N4Sc5Zr in C2/m was studied in r²SCAN (remark: metallic, and in good metals electrons carry most of the heat), where its bulk over shear modulus equals 1.39, its longitudinal sound speed equals 8.21 km/s, its transverse sound speed equals 4.98 km/s, its mean sound speed equals 5.50 km/s, its Debye temperature equals 677 K and its minimum lattice thermal conductivity equals 1.7 W/(m K).
Within r²SCAN, Ca6CuNi2 in Immm is found to have an energy of formation of 0.00 eV per atom.
Within r²SCAN, Al4NiY in Cmcm is found to have an absorption of a small sphere in water (400 to 700 nm) of 12 μm²/μm³ and an absorption of a small sphere in water (700 to 1350 nm) of 4.8 μm²/μm³.
Hf3MnSc3Te2 in P-62m was studied in r²SCAN, where its sizes of spin moments (with spin-orbit coupling, Mn) equals 2.77 μB and its net spin moment (with spin-orbit coupling) equals 3.31 μB per formula unit.